Task: estimate the r²SCAN result for AgSe3 (space group I4/mmm).
Answer: occupation n_4d per Ag atom 9.7, E_F-referenced center of mass of the occupied Ag 4d partial DOS -4.04 eV, occupation n_4p per Se atom 4.2 and E_F-referenced center of mass of the occupied Se 4p partial DOS -3.61 eV

Q: What does r²SCAN give for Ca3Pd8Cu intermetallic (space group R3m)?
A: The formation enthalpy is -0.51 eV atom⁻¹.

Task: estimate the r²SCAN result for Pt9CuIn2 (space group P4/mmm).
Answer: bulk elastic modulus 227 GPa

Task: estimate the r²SCAN result for Sr4Pd3Zn intermetallic (space group Pmm2).
Answer: electronic density of states at the Fermi level N(E_F) 0.52 per eV per atom

Q: What does r²SCAN give for ZrV2Al4 intermetallic (space group I4/mmm)?
A: The normalized volume derivative of the magnetic moment, (V/M)(dM/dV) is 2.24 and the inverse volume compressibility is 121 GPa.

Q: What does r2SCAN+rVV10 give for C8H9F8N4NiP (space group C2/c)?
A: The 11 component of the elastic stiffness tensor in Voigt notation is 75.3 GPa, the 12 component of the elastic stiffness tensor in Voigt notation is 55.7 GPa, the 13 component of the elastic stiffness tensor in Voigt notation is 24.0 GPa, the 22 component of the elastic stiffness tensor in Voigt notation is 64.9 GPa, the 23 component of the elastic stiffness tensor in Voigt notation is 17.7 GPa and the 33 component of the elastic stiffness tensor in Voigt notation is 36.9 GPa.

Q: What does r²SCAN give for Ga2Ba2Ge2As (space group C2/m)?
A: The average Bader volume of Ba is 29.0 Å^3, the average Bader volume of Ga is 19.9 Å^3, the average Bader volume of Ge is 27.1 Å^3 and the average Bader volume of As is 38.2 Å^3.

Q: What does r2SCAN+U give for FeAgP2O7 (space group P2_1/c)?
A: The Bader partial charge averaged over Ag sites is 0.76 e, the Bader partial charge averaged over Fe sites is 2.08 e, the Bader partial charge averaged over P sites is 3.88 e and the Bader partial charge averaged over O sites is -1.52 e.

Q: What does r²SCAN give for MnZr2S4 (manganese zirconium sulfide) (space group C2/m)?
A: The 44 component of the elastic stiffness tensor in Voigt notation is 41.4 GPa, the 55 component of the elastic stiffness tensor in Voigt notation is 33.9 GPa, the 66 component of the elastic stiffness tensor in Voigt notation is 50.6 GPa, the 15 component of the elastic stiffness tensor in Voigt notation is -3.4 GPa, the 25 component of the elastic stiffness tensor in Voigt notation is -3.6 GPa and the 35 component of the elastic stiffness tensor in Voigt notation is -5.5 GPa.

Task: estimate the r2SCAN+rVV10 result for C15H15I2NO4S2 (space group P-1).
Answer: occupation n_2p per C atom 2.6, carbon 2p band centre (filled states only, valence band top at zero) -5.89 eV, occupation n_1s per H atom 0.7, hydrogen 1s band centre (filled states only, valence band top at zero) -5.95 eV, occupation n_2p per O atom 4.2 and oxygen 2p band centre (filled states only, valence band top at zero) -5.33 eV

Q: What does r²SCAN give for CaSc3Rh4 intermetallic (space group R-3m)?
A: The ε_2^inter(0.5 eV) is 43, the ε_2^inter(0.75 eV) is 40, the ε_2^inter(1 eV) is 39, the ε_2^inter(1.25 eV) is 26, the ε_2^inter(1.5 eV) is 15 and the ε_2^inter(2 eV) is 11.

Q: What does r2SCAN+U+rVV10 give for TlNiIrCl6 (thallium nickel iridium chloride) (space group P312)?
A: The in-plane (ab) electron effective mass is 9.0 m₀ and the m_e*[001] is 5.2 m₀.